First-principles data

Q: What does PBEsol give for Hg3Zn2Te5 (R3m)?
A: The atomic volume is 31.8 Å3/atom.

Q: What does PBEsol+D3(BJ) give for wurtzite indium(III) antimonide (P6₃mc, hexagonal) (under +1.5% shear between [0001] and [1-100])?
A: The E_strain is 0.360 meV per atom and the shear stress σ_s is 0.234 GPa.

Q: What does r2SCAN give for tetragonal WNbTa₂Ge₂Si₆ (I4mm, tetragonal) (remark: doubtful)?
A: The formation energy referenced to the P4mm phases of TaWGeSi₃ and TaNbGeSi₃ is -2.094 meV per atom.

Task: estimate the PET-OMAD-S (machine-learned potential) result for orthorhombic Cd₆PtPdSr₂ (Amm2, orthorhombic).
Answer: bulk modulus 55 GPa

Task: estimate the PBEsol result for cubic PdLaAs (F-43m, cubic) (remark: doubtful).
Answer: static relative permittivity 20.4

Task: estimate the r²SCAN+rVV10 result for rhombohedral Ge₂Sb₂Se₅ (R3m, rhombohedral).
Answer: atomic volume 25.5 Å3/atom

Q: What does OFR2 give for MgYPtGe2 (I-4m2)?
A: The atomic volume is 18.3 Å3/atom.

Q: What does rMS-RPBEl give for monoclinic ZnPb₃S₃Te (Pm, monoclinic)?
A: The m_e* is 0.67 m_0.

Task: estimate the MACE-MPA-0 (machine-learned potential) result for orthorhombic RuScK₂O₆ (Amm2, orthorhombic).
Answer: frequency of the lowest Γ-point optical mode (negative values denote imaginary frequencies) 67.50 cm-1

Task: estimate the PBEsol result for tetragonal Ga₂Ni₃W (P4/mmm, tetragonal).
Answer: E_form -0.26 eV/atom

Task: estimate the HSE06 result for monoclinic Ga₂In₂S₅Se (C2, monoclinic) (-3% uniaxial deformation along [100]).
Answer: frequency of the lowest Γ-point optical mode (negative values denote imaginary frequencies) 55.20 cm-1

Task: estimate the r²SCAN-L result for Cs5AgBr4 (I4/mmm).
Answer: reciprocal of the direction-averaged inverse hole effective mass 0.753 m_0

Q: What does HSE06 give for rhombohedral NiRu₃Hf₂ (R-3m, rhombohedral) (remark: doubtful: it includes the strain energy of another functional's geometry)?
A: The E_form is -0.40 eV/atom.

Task: estimate the PBEsol result for orthorhombic ScCa₂O₃ (Immm, orthorhombic).
Answer: bulk modulus 138 GPa

Task: estimate the rVV10 result for trigonal GeBi₄Te₇ (P-3m1, trigonal).
Answer: atomic volume 34.8 Å3/atom

Task: estimate the r2SCAN result for L21 Zn₂AgAu (at the lattice parameters of ScAgZn₂).
Answer: density of electronic states g(E) within roughly 0.2 eV on either side of the Fermi level 0.236 states/eV per atom, avg. Fermi velocity v_F 14.62 10⁵ m/s, ħω_p (directional average) 9.051 eV and directionally averaged resistivity–mean free path product 8.853 10⁻¹⁶ Ω m²

Task: estimate the HSE06 result for monoclinic stannic oxide (C2/m, monoclinic).
Answer: computed min. direct gap 3.617 eV
Measurements on SnO2 (rutile, P42/mnm) find a band gap of 3.5 eV.

Q: What does r2SCAN give for orthorhombic TiTaSi₄ (F222, orthorhombic)?
A: The atomic volume is 14.2 Å3/atom.

Task: estimate the HSE06 result for tetragonal ZnCuSr₂N (P4/mmm, tetragonal).
Answer: frequency of the lowest Γ-point optical mode (negative values denote imaginary frequencies) 65.69 cm-1

Q: What does PBEsol give for rhombohedral ordered ZnS₀.₂Se₀.₈ (R3m, rhombohedral) (-1.2% isotropic strain within the (11-20) plane)?
A: The frequency of the lowest Γ-point optical mode (negative values denote imaginary frequencies) is 37.26 cm-1.

Task: estimate the SCAN+rVV10 result for orthorhombic black phosphorus (-2.25% uniaxial deformation along [100]) (remark: doubtful: the gap is so narrow that the bands may be crossed or inverted).
Answer: computed min. direct gap 0.043 eV
Experiment gives unstrained P (black, Cmce) a band gap of 0.31 eV (electrical and photoconductivity measurements).

Q: What does r²SCAN+D3(BJ)-ATM give for trigonal SnMg₄GeO₈ (P3m1, trigonal)?
A: The frequency of the lowest Γ-point optical mode (negative values denote imaginary frequencies) is 88.47 cm-1, the average ε_∞ is 3.172, the static refractive index n(0) averaged over directions is 1.781 and the n_e − n_o is 0.080.

Task: estimate the B1WC result for tetragonal Sn₂NiRuNb₂ (I-42d, tetragonal).
Answer: computed min. direct gap 1.159 eV

Q: What does r²SCAN+rVV10 give for NaRb2TlF6 (R-3) (remark: doubtful)?
A: The reciprocal of the direction-averaged inverse hole effective mass is 7.108 m_0.